Calculations on HCOOH adsorbed on methylated amorphous SiO₂ with 2.8 Si-CH₃/nm² and 1.4 OH/nm² (model of SiOCH) (lateral cell area 1.45 nm², under 10 Pa of gas) with transition-state theory on r²SCAN+rVV10 (remark: not checked against measurements; one patch of a glass that a learned potential made; the slab may have a lower form) yield a log10 of the equilibrium fractional coverage by the intact molecule at 250 °C, ignoring reactions of -5.5. With transition-state theory on rev-vdW-DF2//r²SCAN+rVV10, we obtain for (1,3-cyclohexadiene)(p-cymene)ruthenium adsorbed on bare W(110) surface (lateral cell area 1.13 nm², under 10 Pa of gas) (remark: this method missed its lab check on desorption; crowded by its periodic images; the adsorbed molecule has a nearly broken bond) a log10 of the equilibrium fractional coverage by the intact molecule at 250 °C, ignoring reactions of 0.0.